DFT-r2SCAN run on Cr1 W3 (#225), vanadium substituting for Cr, 1 out of 8 finished: electronic density of states near the Fermi level (within about 0.4 eV) = 0.484 states/eV per atom
rev-vdW-DF2 run on W2MoS6 (Cm), sheet, 2 layers (remark: doubtful) finished: conduction band minimum below the vacuum level = 4.25 eV
DFT (LDA) run on CoNiSi4 (Pmmn), (100) surface, 5.6 Å film finished: work function φ = 5.05 eV
SevenNet-l3i5 (machine-learned potential) run on Ca1 Sr2 Zn9 (#12), (100) facet, 13.5 Å thick finished: surface energy = 0.40 J/m^2
DFT-HSE06 run on S1 Te1 W1, atomically thin sheet finished: computed largest spacing between adjacent energy levels near the Fermi level = 1.827 eV, computed energy gap between occupied and unoccupied states = 1.827 eV
DFT-r2SCAN run on columbite titanium(IV) oxide, (110) facet, 3.5 Å thick finished: conduction band minimum below the vacuum level = 4.36 eV; vs experimental value: TiO2 (phase not stated): electron affinity 4.8 eV (single crystal, (110) face, derived from measured work function minus bulk Fermi level depth, UPS and conductivity)
optPBE-vdW run on LiLa2SbO6 (P21/c), (010) surface, 11.5 Å film finished: valence band maximum below the vacuum level = 5.91 eV
PET-OMat-S (machine-learned potential) run on In1 Nb1 (#139), neutral N in an interstitial position, supercell of 24 atoms, under niobium-rich conditions finished: ΔEf = -0.75 eV
DFT-PBEsol run on TiCr6P4 (P-6m2), neutral P vacancy (9-fold site), 33-atom cell finished: average nearest-neighbor outward relaxation at the defect site = -0.165 angstrom, largest displacement of a host atom = 0.588 angstrom
PBEsol+DMFT run on orthorhombic thulium manganite finished: largest lasting magnetic moment of any d shell in the paramagnetic regime = 3.756 μ_B, largest instantaneous d-shell magnetic moment = 3.902 μ_B
HISS+SOC run on Mo2 Nb1 V1 (#225) finished: computed band gap = 0.00 eV
DFT-r2SCAN run on MgZn2Hg2Se2Te3 (P1) finished: effective mass of electrons = 0.08 m_e